Computed values

Mg3Sb2 in P-3m1, -1% biaxial strain in the (11-20) plane by MS2 -> strain energy per atom 1.277 meV atom⁻¹, average in-plane stress (tensile positive) -0.785 GPa